Computed values

r²SCAN+rVV10 with HSE06 band edges run on MoSe2(0001) [P63/mmc]/GeSb2Te4(0001) [R-3m] junction finished: band offset VBM(MoSe2) − VBM(GeSb2Te4) = -0.582 eV, band offset CBM(MoSe2) − CBM(GeSb2Te4) = 0.591 eV
r²SCAN+rVV10 with HSE06 band edges run on P-3m1 AgScSe2(10-10) on R-3m Sb2Te3(0001) finished: band offset VBM(AgScSe2) − VBM(Sb2Te3) = -0.426 eV, band offset CBM(AgScSe2) − CBM(Sb2Te3) = 0.713 eV